When the (100) facet of orthorhombic MgNi<sub>2</sub>P (space group No. 62) (6.4 Å film) is calculated with DFT-PBEsol, the surface energy is 1.63 J/m².
We ran DFT-r2SCAN on the (100) facet of D023 zirconium trialuminide (space group No. 139) (10.0 Å film) and found that its surface energy is 1.82 J/m².
When the (100) facet of orthorhombic ordered GaP<sub>0.8</sub>As<sub>0.2</sub> (space group No. 44) (3.9 Å film) is calculated with MACE-MPA-0 (machine-learned potential), the surface energy is 0.64 J/m².
When the (001) facet of tetragonal Pd<sub>4</sub>Se (space group No. 114) (11.3 Å film) is calculated with DFT (LDA) (remark: doubtful: it includes the strain energy of another functional's geometry), the surface energy is 1.59 J/m².
When the (10-10) surface of wurtzite AlN (space group P63mc) (5.4 Å film) is calculated with DFT-PBEsol (remark: doubtful: it includes the strain energy of another functional's geometry), the surface energy is 2.12 J/m².
We ran AM05 on the (100) facet of o-hafnium oxide (space group No. 29) (7.8 Å film) (remark: doubtful: it includes the strain energy of another functional's geometry) and found that its surface energy is 1.44 J/m².
We ran DFT-PBE on the (0001) facet of alpha-quartz germanium dioxide (space group No. 154) (9.5 Å film) (remark: doubtful: it includes the strain energy of another functional's geometry) and found that its surface energy is 0.69 J/m².
We ran DFT-r2SCAN on CsInI2(10-10) surface (space group P-3m1, #164) (4.5 Å thick layer) (remark: doubtful: it includes the strain energy of another functional's geometry) and found that its surface energy is 0.12 J/m².
We ran DFT-PBE on the (11-20) facet of trigonal Ni<sub>2</sub>Cu (space group No. 164) (5.0 Å film) and found that its surface energy is 2.06 J/m².
When the (110) facet of tetragonal ordered Zn<sub>0.5</sub>Cd<sub>0.5</sub>O (space group No. 123) (9.0 Å film) is calculated with DFT-PBEsol, the surface energy is 0.51 J/m².
We ran EAM (force field) on the (100) surface of PdAg2 (space group C2/m) (4.6 Å film) and found that its surface energy is 1.07 J/m².
We ran PET-OMAD-S (machine-learned potential) on the (010) facet of orthorhombic TiSi (titanium monosilicide) (space group No. 65) (6.2 Å film) and found that its surface energy is 1.26 J/m².
We ran DFT-PBE on the (100) facet of tetragonal CaMnSi (space group No. 129) (7.8 Å film) (remark: doubtful: it includes the strain energy of another functional's geometry) and found that its surface energy is 1.22 J/m².
We ran LDA (VWN) on the (111) surface of Cr (space group Im-3m) (5.7 Å film) (remark: doubtful: it includes the strain energy of another functional's geometry) and found that its surface energy is 4.09 J/m². Measurements on Cr (Im-3m) find a mean surface energy of 2.3 J/m² (solid at melting point).
We ran PET-OMAD-S (machine-learned potential) on the (11-20) facet of trigonal C<sub>7</sub>Si (space group No. 156) (4.0 Å film) and found that its surface energy is 2.45 J/m².
We ran SevenNet-l3i5 (machine-learned potential) on the (10-10) facet of trigonal TaMoN<sub>2</sub> (space group No. 164) (7.5 Å film) and found that its surface energy is 1.29 J/m².